crystal  system  functional  remark  electronic energy difference E(doublet) − E(quartet) [eV]
gaseous CoCp(C2Me2)⁺  quartet, cation of: (2-butyne)(cyclopentadienyl)cobalt  B2GP-PLYP-D3(BJ)//ωB97X-D3(BJ)  the doublet is spin-contaminated, so the true gap may differ much  0.45